Computed values

When MoF5(a) + H(a) → MoF4(a) + HF(a) on Mo3Si(110) (Si-terminated) is calculated with harmonic transition-state theory on r2SCAN+rVV10//rev-vdW-DF2 (remark: the same calculation in rev-vdW-DF2 missed its lab check on barriers; a bond is so stretched that an adsorbate may be little more than its pieces; a lower path, on which other bonds change too, may exist; a lower minimum than the products' lies just after the saddle), the log10 of the reverse rate coefficient in s⁻¹ per surface site at 300 °C, for unit coverages of the reacting species is 5.5.
When the reaction HCl* + O* → OH* + Cl* on Mo(321) is calculated with harmonic transition-state theory on RPBE//rev-vdW-DF2 (remark: no saddle was found on the path), the log10 of the reverse rate coefficient in s⁻¹ per surface site at 300 °C, for unit coverages of the reacting species is -4.2.
When MoO2I* → MoOI* + O* on the Si-terminated tetragonal MoSi2(112) surface is calculated with harmonic transition-state theory on rev-vdW-DF2 (remark: this method missed its lab check on barriers; only an estimate, as no saddle converged), the log10 of the reverse rate coefficient in s⁻¹ per surface site at 300 °C, for unit coverages of the reacting species is 6.9.
We ran harmonic transition-state theory on rev-vdW-DF2 on the reaction Zn(C2H5)Cl* → Zn(C2H5)* + Cl* on Ru(0001) (remark: this method missed its lab check on barriers; no saddle, as the path falls straight to the products; a reactant or product has no intact minimum) and found that its log10 of the reverse rate coefficient in s⁻¹ per surface site at 300 °C, for unit coverages of the reacting species is 3.6.
We ran harmonic transition-state theory on r2SCAN+rVV10//rev-vdW-DF2 on SiH2Br2_ads → SiHBr2_ads + H_ads on silicon-terminated NbSi2(10-12) (remark: the same calculation in rev-vdW-DF2 missed its lab check on barriers; it probably has a faster way to split) and found that its log10 of the reverse rate coefficient in s⁻¹ per surface site at 300 °C, for unit coverages of the reacting species is 9.3 and its base-10 logarithm of the reactive sticking coefficient at 300 °C is 0.0.
When the β-Mo2N(001) surface reaction N2H4(ad) + Cl(ad) → NH2NH(ad) + HCl(ad) (Mo/N termination) is calculated with harmonic transition-state theory on rev-vdW-DF2 (remark: this method missed its lab check on barriers; no saddle, and the path may rise further), the log10 of the reverse rate coefficient in s⁻¹ per surface site at 300 °C, for unit coverages of the reacting species is 11.3.
When the surface reaction COH_ads → OH_ads + C_ads at the Al-terminated (110) surface of Al3Ti is calculated with harmonic transition-state theory on optB88-vdW//rev-vdW-DF2 (remark: the same calculation in rev-vdW-DF2 missed its lab check on barriers; a lower minimum than the products' lies just after the saddle), the log10 of the reverse rate coefficient in s⁻¹ per surface site at 300 °C, for unit coverages of the reacting species is -2.0.
When the reaction of Co(tmeda)Cl2* with AlI2* to form Co(tmeda)Cl* and AlClI2* on Al/Co-terminated CoAl(110) (tmeda: tetramethylethylenediamine) is calculated with harmonic transition-state theory on optB88-vdW//rev-vdW-DF2 (remark: the same calculation in rev-vdW-DF2 missed its lab check on barriers; an adsorbate has partly split; the barrier may be far too high, as the path may not begin at the reactant's lowest pose; further bonds break past the saddle), the log10 of the reverse rate coefficient in s⁻¹ per surface site at 300 °C, for unit coverages of the reacting species is -4.4.
We ran harmonic transition-state theory on rev-vdW-DF2 on the loss of one O atom from adsorbed WO2Br2 to the W(110) surface, leaving WOBr2* and O* (remark: this method missed its lab check on barriers; the barrier may be far too high, as the path may not begin at the reactant's lowest pose; no saddle, as the path falls straight to the products; further bonds break past the saddle) and found that its log10 of the reverse rate coefficient in s⁻¹ per surface site at 300 °C, for unit coverages of the reacting species is 6.5 and its base-10 logarithm of the reactive sticking coefficient at 300 °C is 0.0.
We ran harmonic transition-state theory on r2SCAN+rVV10//rev-vdW-DF2 on the AlH(CH3)2* + Ti(CH3)Cl3* ⟶ AlH(CH3)2Cl* + Ti(CH3)Cl2* step at the Al-terminated γ-TiAl (110) slab (remark: the same calculation in rev-vdW-DF2 missed its lab check on barriers; a bond is so stretched that an adsorbate may be little more than its pieces; the energy of spin polarization is rev-vdW-DF2's; the slab's lower magnetic state isn't used) and found that its log10 of the reverse rate coefficient in s⁻¹ per surface site at 300 °C, for unit coverages of the reacting species is 5.7.
We ran harmonic transition-state theory on r2SCAN+rVV10//rev-vdW-DF2 on HCN_ads → CH_ads + N_ads on silicon-terminated CoSi2(111) (remark: the same calculation in rev-vdW-DF2 missed its lab check on barriers; the surface itself rearranges) and found that its log10 of the reverse rate coefficient in s⁻¹ per surface site at 300 °C, for unit coverages of the reacting species is 3.3.
We ran harmonic transition-state theory on RPBE//rev-vdW-DF2 on the reaction cyclo[C(CH2CH3)(SiH)CHCHCHCH]* → cyclo[C(CH2CH3)(Si)CHCHCHCH]* + H* on Ni/Si-terminated NiSi(111) and found that its log10 of the reverse rate coefficient in s⁻¹ per surface site at 300 °C, for unit coverages of the reacting species is 5.0.
When the reaction SiH4* → SiH3* + H* on Rh(111) precovered with 1.3 acac per nm² (1.57 nm² cell, acac: acetylacetonate) is calculated with harmonic transition-state theory on r2SCAN+rVV10//rev-vdW-DF2 (remark: the same calculation in rev-vdW-DF2 missed its lab check on clean surfaces' barriers; a bond is so stretched that an adsorbate may be little more than its pieces; an adsorbed state may be short-lived; the path may rise further; only an estimate, as no saddle converged; the slab's lower magnetic state isn't used; further bonds break past the saddle), the log10 of the reverse rate coefficient in s⁻¹ per surface site at 300 °C, for unit coverages of the reacting species is -13.4.
We ran harmonic transition-state theory on RPBE//rev-vdW-DF2 on the loss of one O atom from adsorbed CH3N(CH3)CHO to the Cu(111) surface, leaving CH3N(CH)CH3* and O* and found that its log10 of the reverse rate coefficient in s⁻¹ per surface site at 300 °C, for unit coverages of the reacting species is 9.8 and its base-10 logarithm of the reactive sticking coefficient at 300 °C is -23.6.
We ran harmonic transition-state theory on rev-vdW-DF2 on the elementary step SiHOCH(CH3)2* → CH3CH(CH3)O* + SiH* over the Si termination of C49-TiSi2(021) indexed with a < c < b (remark: this method missed its lab check on barriers) and found that its log10 of the reverse rate coefficient in s⁻¹ per surface site at 300 °C, for unit coverages of the reacting species is 4.0.
We ran harmonic transition-state theory on rev-vdW-DF2 on the surface step [AlH(Me-amd)]_ads → [AlH]_ads + [Me-amd]_ads on the Al/Ir-terminated (110) facet of IrAl (Me-amd: N,N'-dimethylacetamidinate) (remark: this method missed its lab check on barriers) and found that its log10 of the reverse rate coefficient in s⁻¹ per surface site at 300 °C, for unit coverages of the reacting species is 10.2.